First-principles data

Q: What does PBEsol give for MgGdGa (space group P-62m, No. 189)?
A: The largest spin moment on one atom is 6.971 μB.